Computed values

rhombohedral bismuth(III) selenide (space group R-3m), element: Bi | r2SCAN, initial state alone | mean Bi 4f7/2 core-electron binding energy (CEBE) neglecting final-state effects 157.32 eV | site-to-site spread (max − min) of Bi 4f7/2 binding energies in the initial-state approximation 0.00 eV
magnesium vanadium oxide Mg4VO5 (space group C2/m), (31-2) face, sites: 1 | RPA, on RPBE's structures | H2O adsorption energy (RPA) -0.55 eV
LaBi7Zn16V8O48 (space group P1) | hybrid DFT (HSE06) | theoretical Eg (with SOC) 4.01 eV
ScGeO (space group P4/nmm), (101) face | DFT (r2SCAN) | workfunction 4.17 eV
palladium tungsten nitride PdW23N48 (space group C222) | DFT (r2SCAN) | net magnetization 0.00 μB/atom
W-Al compound W2Al (space group P-3m1), (11-20) face | DFT (r2SCAN) (remark: on (11−20)) | N2 dissociation barrier starting from the gas-phase molecule at the r2SCAN level 0.00 eV
GaInAuCuSe4 (space group I-4), (101) face | r2SCAN+rVV10 | surface energy per unit area 0.40 J m⁻²
Ca-Pd-Cu compound CaPd2Cu3 (space group Cmmm) | DFT (r2SCAN) | ΔEf -0.35 eV/atom
titanium vanadium oxide Ti2V4O9 (space group P-3c1) | r2SCAN+U+rVV10 | shear modulus μ 96 GPa | E 251 GPa
FeCo7 (space group Fm-3m) | DFT (r2SCAN) | net magnetization 1.94 μB/atom
delafossite CuSmO2 | DFT (r2SCAN) | shear modulus μ 31 GPa | E 87 GPa
PbGa4Sb2Te (space group I-42m) | r2SCAN+rVV10 | shear modulus μ 28 GPa | E 70 GPa
hafnium phosphide Hf3P (space group P42/n) | DFT (r2SCAN) | density 12.47 g cm⁻³ | decomposition energy ΔEd (compound minus competing phases) -38 meV/atom | cohesive energy Ec 6.48 eV/atom | DOS(EF) 0.54 per eV per atom
Ti6PtSb (space group Pm-3), (201) surface | DFT-PBEsol | workfunction 3.99 eV
As4Se2S3 (space group C2/c) | G₀W₀@r2SCAN | theoretical G₀W₀ quasiparticle band gap 1.64 eV
vacancy-ordered double perovskite cesium hexachlorozirconate, Va_Cl^0, μ_Cl at the Cl-rich limit | r2SCAN+rVV10 | E_form 4.26 eV
Zr8Ge7WO32 (space group I-4) | hybrid DFT (HSE06) | density 6.38 g cm⁻³ | decomposition energy ΔEd (compound minus competing phases) 37 meV/atom
CuIn2AsS2 (space group I-4m2) | derived from HSE06, and from the study of doping limits (r2SCAN, against HSE06's band edges) | width of the Fermi-level window between the doping limits 0.90 eV
zirconium molybdenum carbide Zr2Mo2C3 (space group C2/m) | DFT (r2SCAN) | shear modulus μ 116 GPa | E 295 GPa
strontium gallium tantalate (space group I4/m) | hybrid DFT (HSE06) | theoretical Eg (direct) 5.69 eV
Sr-Cd-Al compound SrCdAl3 (space group I-4m2), (100) face | DFT (r2SCAN) | surface energy per unit area 0.91 J m⁻²
BiSc2I2 (space group R-3m) | r2SCAN+D4 | density 5.82 g cm⁻³ | decomposition energy ΔEd (compound minus competing phases) -9 meV/atom | DOS(EF) 0.43 per eV per atom
Zr5Al3N (space group P63/mcm) | DFT-PBEsol | density 5.68 g cm⁻³ | decomposition energy ΔEd (compound minus competing phases) 45 meV/atom | DOS(EF) 0.60 per eV per atom
Zn7IrO16 (space group P1) | DFT (r2SCAN) | bulk elastic modulus 154 GPa
tungsten manganese boride W5MnB18 (space group P3m1) | DFT (LDA) | shear modulus μ 236 GPa | E 562 GPa
Rb2GeTeO6 (space group R3), (0001) face | HSE06, as a correction to r2SCAN+rVV10 | IP (HSE06) 4.13 eV | electron affinity χ calculated with HSE06 -0.53 eV
indium niobium oxide InNb3O9 (space group P21/m) | DFT (r2SCAN) | net magnetization 0.00 μB/atom
magnesium vanadium oxide MgV2O5 (space group Cmcm) | r2SCAN+rVV10 | bulk elastic modulus 114 GPa
Mg2ScSbO6 (space group R3) | hybrid DFT (HSE06) | theoretical Eg (direct) 5.79 eV
Th-Ag compound Th2Ag (space group I4/mcm), (211) face | r2SCAN+rVV10 | workfunction 3.57 eV
spinel Rh2CuSe4 | r2SCAN+rVV10 | ΔEf -0.48 eV/atom
mercury zinc sulfide Hg2ZnS3 (space group Cmc21) | r2SCAN+rVV10 | density 6.69 g cm⁻³ | decomposition energy ΔEd (compound minus competing phases) 33 meV/atom | cohesive energy Ec 2.50 eV/atom